First-principles data

r²SCAN run on 4H-SiC (P63mc), vanadium (V, which isn't a vacancy) on Si's site next to interstitial F finished: E(+/2+) - E_VBM = 0.58 eV, E(0/+) - E_VBM = 0.30 eV, E(−/0) - E_VBM = 1.28 eV, E(2−/−) - E_VBM = 2.13 eV
r²SCAN with HSE06 band edges run on NaSn2(PO4)3 (R-3c), Sn on Na's site (remark: further charges may be stable) finished: E(2+/3+) - E_VBM = 0.59 eV, E_CBM - E(2+/3+) = 4.77 eV, E(+/2+) - E_VBM = 0.73 eV, E_CBM - E(+/2+) = 4.63 eV
r²SCAN with HSE06 band edges run on cubic antiperovskite ClNa₃O, Clᵢ defect finished: E(−/+) - E_VBM = 0.86 eV, E_CBM - E(−/+) = 2.72 eV
DD-RSH-CAM run on orthorhombic Ba₂O₃Sr (Immm, #71), V(O) defect, 4j site at (0.5, 0, 0.15) (remark: further charges may be stable) finished: E(+/2+) - E_VBM = 2.96 eV, E_CBM - E(+/2+) = 1.93 eV
r²SCAN with HSE06 band edges run on triclinic lithium ditungstate (P1̄, #2), V(Li) defect, Wyckoff position 2i (0.31, 0.24, 0.4) finished: E(−/0) - E_VBM = 1.38 eV, E_CBM - E(−/0) = 3.73 eV
PBE0 run on monoclinic ordered Hf₀.₅Zr₀.₅O₂ (Pc, #7), (V(Hf) + Hᵢ) complex, chemically ordered alloy (remark: the host may rearrange around v_Hf–H_i(+1); the host may rearrange around v_Hf–H_i(0)) finished: E(0/+) - E_VBM = 1.75 eV
HSE06 run on 2H-tungsten(IV) selenide (P6₃/mmc, #194), Clᵢ defect finished: E(−/+) - E_VBM = 0.25 eV, E_CBM - E(−/+) = 1.27 eV
r²SCAN+rVV10 with HSE06 band edges run on monoclinic PSbSr₂Zn (P2₁/m, #11), Al(Zn) defect finished: E(0/+) - E_VBM = 0.70 eV, E_CBM - E(0/+) = 0.29 eV
HSE06 run on triclinic ordered Sb₂Se₀.₇₅S₂.₂₅ (P1̄, #2), Sᵢ defect (remark: further charges may be stable) finished: E(0/4+) - E_VBM = 0.40 eV, E_CBM - E(0/4+) = 1.29 eV, E(2−/0) - E_VBM = 1.21 eV, E_CBM - E(2−/0) = 0.47 eV
HSE06 run on rock salt strontium monoxide (Fm3̄m, #225), Cl(O) defect finished: E(0/+) - E_VBM = 4.77 eV, E_CBM - E(0/+) = 0.02 eV
r²SCAN with HSE06 band edges run on spinel zinc indate (Fd3̄m, #227), Cl(O) defect finished: E(0/+) - E_VBM = 2.92 eV, E_CBM - E(0/+) = 0.03 eV
r²SCAN+rVV10 with HSE06 band edges run on AgMg2AlSe4 (I-42m), interstitial H (remark: further charges may be stable) finished: E(−/+) - E_VBM = 1.65 eV, E_CBM - E(−/+) = 1.25 eV
r²SCAN with HSE06 band edges run on MgZnS2 (Pmc21), Zn vacancy (remark: further charges may be stable) finished: E(2+/3+) - E_VBM = 0.28 eV, E_CBM - E(2+/3+) = 3.60 eV, E(0/2+) - E_VBM = 0.80 eV, E_CBM - E(0/2+) = 3.08 eV, E(2−/−) - E_VBM = 1.90 eV, E_CBM - E(2−/−) = 1.98 eV
r²SCAN+rVV10 with HSE06 band edges run on cubic ordered Mg₀.₂₅Hg₀.₇₅Te (P4̄3m, #215), Hgᵢ defect (remark: further charges may be stable) finished: E(0/2+) - E_VBM = 0.75 eV, E_CBM - E(0/2+) = 0.02 eV
HSE06 run on triclinic BiO₁₁Sr₂V₃ (P1̄, #2), Pb(Bi) defect finished: E(−/+) - E_VBM = 1.53 eV, E_CBM - E(−/+) = 2.52 eV
PBE0 run on sapphire (aluminum(III) oxide), (Ti(Al) + Zr(Al)) complex finished: E(+/2+) - E_VBM = 3.98 eV, E(0/+) - E_VBM = 5.44 eV, E(−/0) - E_VBM = 6.79 eV, E(2−/−) - E_VBM = 8.15 eV
r²SCAN with HSE06 band edges run on zircon-type bismuth vanadium tetraoxide, native vanadium interstitial (remark: further charges may be stable) finished: E(4+/5+) - E_VBM = 1.46 eV, E_CBM - E(4+/5+) = 2.28 eV, E(3+/4+) - E_VBM = 1.75 eV, E_CBM - E(3+/4+) = 1.99 eV, E(2+/3+) - E_VBM = 2.32 eV, E_CBM - E(2+/3+) = 1.42 eV
r²SCAN with HSE06 band edges run on monoclinic aluminum orthoniobate, V(Al) defect (remark: further charges may be stable) finished: E(0/+) - E_VBM = 1.19 eV, E_CBM - E(0/+) = 3.49 eV, E(−/0) - E_VBM = 1.56 eV, E_CBM - E(−/0) = 3.11 eV, E(3−/2−) - E_VBM = 2.31 eV, E_CBM - E(3−/2−) = 2.36 eV
HSE06 run on orthorhombic arsenic(II) sulfide (Pbcn, #60), Cl(S) defect, Wyckoff 8d, x = 0.13, y = 0.12, z = 0.45 finished: E(−/+) - E_VBM = 0.92 eV, E_CBM - E(−/+) = 0.29 eV
HSE06 run on alpha-diarsenic triselenide, N(Se) defect, atomic position 4e: 0.13, 0.62, 0.6 finished: E(−/+) - E_VBM = 0.62 eV, E_CBM - E(−/+) = 1.45 eV
r²SCAN with HSE06 band edges run on laurionite-type lead hydroxide iodide, V(I) defect finished: E(0/+) - E_VBM = 2.81 eV, E_CBM - E(0/+) = 0.87 eV
HSE06 run on scheelite-type calcium molybdenum oxide (I4₁/a, #88), Mo(Ca) defect finished: E(3+/4+) - E_VBM = 0.97 eV, E_CBM - E(3+/4+) = 4.10 eV, E(2+/3+) - E_VBM = 1.90 eV, E_CBM - E(2+/3+) = 3.16 eV, E(+/2+) - E_VBM = 2.62 eV, E_CBM - E(+/2+) = 2.44 eV
DD-RSH-CAM run on stannite-type copper zinc tin sulphide, V(Cu) defect finished: E(−/0) - E_VBM = 0.61 eV, E_CBM - E(−/0) = 0.95 eV
HSE06 run on beta-Ga2O3 (C2/m), Li on Ga's site next to interstitial H (remark: the host may rearrange around Li_Ga–H_i(+2)) finished: E(+/2+) - E_VBM = 0.62 eV, E_CBM - E(+/2+) = 3.56 eV